Computed values

1. molybdenum sulfide selenide [#12], freestanding sheet, layer count 2: HSE06@PBE E_vac − E_VBM 5.38 eV
2. hexagonal close-packed silver (0001), 21.1 Å thin film: LDA mean density of states in a window of roughly ±0.2 eV centred on EF 0.307 states/eV per atom
3. rutile titanium dioxide (110) [#136], 6.4 Å thin film: LDA nearest-neighbor distance averaged over all atoms 1.831 Å, slab thickness between the outermost nuclei 5.912 Å, minimum nearest-neighbour distance 1.755 Å
4. W2MoS5Se [Cm], sheet, 1 layer: r2SCAN+D3(BJ) nearest-neighbor distance averaged over all atoms 2.415 Å, thickness between the outermost atoms 3.294 Å, a 3.193 Å, cell length b 16.58 Å
5. NaMoSO [R3m], (11-20) surface, 4.6 Å film: r2SCAN+rVV10 (remark: doubtful: the cells may differ in a second way, such as a distortion that only some of them made, so their differences needn't come from the stated change) mean density of states in a window of roughly ±0.2 eV centred on EF 0.461 states/eV per atom
6. antiperovskite Sm3InN: r2SCAN mean density of states in a window of roughly ±0.4 eV centred on EF 1.930 states/eV per atom, spin polarization ratio near the Fermi energy 63.41 %, max. atomic spin moment ms 5.255 μB
7. ordered W0.5Mo0.5Te2 [#31]: LDA mean density of states in a window of roughly ±0.4 eV centred on EF 0.311 states/eV per atom
8. Pb3SSeTe [#156], neutral copper interstitial defect, supercell size: 24 atoms, reference: pure elements: SCAN (remark: doubtful: it includes the strain energy of another functional's geometry) E_f 1.14 eV